{"compound": "InSbSeTe2", "system": "nanosheet, two layers, parallel, Te over In", "method": "PBE+D3(BJ)", "unit cell dimension a [Å]": 4.174, "mean distance to the closest neighbouring atom [Å]": 2.931, "thickness d from the bottommost to the topmost atom [Å]": 16.58, "interlayer separation d (center to center) [Å]": 9.773}
{"compound": "In2AlGaAs2Bi2", "space_group": "Pmm2", "system": "2 + 2 superlattice", "method": "PBEsol", "formation energy from the elements [eV per atom]": -0.1}
{"compound": "VSSe", "system": "nanosheet", "method": "PBE+D3(BJ)", "remark": "doubtful", "average DOS within approximately ±0.2 eV of the Fermi level [states/eV per atom]": 0.881}
{"compound": "InGaSeS", "space_group": "Pm", "system": "1 + 1 superlattice", "method": "PBEsol", "hole effective mass (harmonic mean over directions) [m0]": 0.426}
{"compound": "NiAuMgZn", "space_group": "P4/mmm", "system": "1 + 1 superlattice", "method": "MACE-MPA-0 (machine-learned potential)", "C44 [GPa]": 64.61}
{"compound": "TiPtSe2Te2", "space_group": "P3m1", "system": "1 + 1 superlattice", "method": "PBEsol", "formation energy from the elements [eV per atom]": -0.6}
{"compound": "TaSe2", "system": "sheet, two layers, parallel, Se over a hollow", "method": "PBE", "work function Φ [eV]": 5.4}
{"compound": "hexagonal CsCdBr3", "method": "vdW-DF-cx", "remark": "doubtful", "hole effective mass (harmonic mean over directions) [m0]": 0.975}
{"compound": "SnBiSbTe4", "system": "nanosheet", "method": "HSEsol", "remark": "doubtful", "electron affinity (EA) [eV]": 4.5}
{"compound": "CuAu-I-type Ga2SbAs", "system": "1 + 1 superlattice", "method": "PBE", "remark": "doubtful: the k-mesh, or the interpolation on it, may be too coarse", "shear modulus (VRH average) [GPa]": 30.76, "Hill-averaged Young's modulus [GPa]": 76.92, "isotropic Poisson ratio (VRH)": 0.250, "theoretical Vickers hardness (Hv, empirical model) [GPa]": 4.645, "longitudinal sound speed in the polycrystalline material [km/s]": 4.212, "aggregate shear-wave velocity VS [km/s]": 2.431}
{"compound": "Hg2PbGeO6", "space_group": "R32", "system": "2 + 2 superlattice", "method": "PBE", "formation energy from the elements [eV per atom]": -0.7}
{"compound": "WMoSe4", "space_group": "P-6m2", "method": "LDA", "volume per atom [A^3/atom]": 20}